We ran r²SCAN on CaLu2Rh2GeSi2(041) (Cmcm, #63) and found that its surface energy σ is 1.37 J m⁻².
When the (2-1-11) surface of Ta6CN2 (P-31m) is calculated with r²SCAN, the surface energy σ is 3.01 J m⁻².
When the (10-10) surface of Ba3Th3MoSb2 (P-62m) is calculated with GGA-PBEsol, the surface energy σ is 0.61 J m⁻².
When Th2O2S(10-12) (P-3m1, #164) is calculated with GGA-PBEsol, the surface energy σ is 1.11 J m⁻².
When Heusler ScPt2Al(111) is calculated with r²SCAN, the surface energy σ is 1.47 J m⁻².
We ran r²SCAN on a (211) slab of iron cobalt phosphide FeCoP (F-43m, #216) and found that its surface energy σ is 1.91 J m⁻².
We ran r²SCAN on a (110) slab of nickel titanium oxide Ni6TiO8 (Cmcm, #63) and found that its surface energy σ is 1.46 J m⁻².
When SbAs3O9(10-2) (P2_1/c, #14) is calculated with r²SCAN, the surface energy σ is 0.38 J m⁻².